Simulation summary

## rutile-phase TiO2, (111) film strained 25% of the way to the lattice of RuO2, space group Imma, the ideal rutile cell's axes a ≤ b
DFT-PBEsol results
remark: the same calculation in r2SCAN+rVV10 missed its lab check; r2SCAN+rVV10 missed a lab check of how strain shifts anatase's soft mode; undoped rutile TiO2 comes out much too soft
soft-mode frequency along a: 86 cm-1
soft-mode frequency along b: 86 cm-1
soft-mode frequency along c: 68 cm-1
soft-mode share of the ionic permittivity along a: 0.18
soft-mode share of the ionic permittivity along b: 0.18
soft-mode share of the ionic permittivity along c: 0.51

## Si-doped rutile TiO2 (1 Si replacing Ti in 8 formula units), (101) film clamped to the lattice of SnO2, space group P1, the ideal rutile cell's axes
DFT (LDA) results
remark: the same calculation in r2SCAN+rVV10 missed its lab check; the cell is polar, so this may be a frozen ferroelectric's response; r2SCAN+rVV10 missed a lab check of how strain shifts anatase's soft mode; undoped rutile TiO2 comes out much too soft
soft-mode frequency along a: 93 cm-1
soft-mode frequency along b: 67 cm-1
soft-mode frequency along c: 116 cm-1
soft-mode share of the ionic permittivity along a: 0.24
soft-mode share of the ionic permittivity along b: 0.28
soft-mode share of the ionic permittivity along c: 0.26

## anatase TiO2 with 2 Ga for Ti and 2 Ta for Ti in 8 formula units, lowest arrangement found, stress-free, space group C2/m, the ideal anatase cell's axes a ≤ b
DFT (LDA) results
remark: the same calculation in r2SCAN+rVV10 missed its lab check
soft-mode frequency along a: 142 cm-1
soft-mode frequency along b: 264 cm-1
soft-mode frequency along c: 321 cm-1
soft-mode share of the ionic permittivity along a: 0.13
soft-mode share of the ionic permittivity along b: 0.57
soft-mode share of the ionic permittivity along c: 0.14

## perovskite-type BaTiO3 in which yttrium replaces 1 of the titanium atoms and fluorine replaces 1 of the oxygen atoms in 8 formula units, lowest arrangement found, stress-free, space group P1, pseudocubic axes a ≤ b ≤ c
r2SCAN+rVV10 results
remark: this method missed its lab check; the cell is polar, so this may be a frozen ferroelectric's response
soft-mode frequency along a: 152 cm-1
soft-mode frequency along b: 156 cm-1
soft-mode frequency along c: 149 cm-1
soft-mode share of the ionic permittivity along a: 0.16
soft-mode share of the ionic permittivity along b: 0.19
soft-mode share of the ionic permittivity along c: 0.18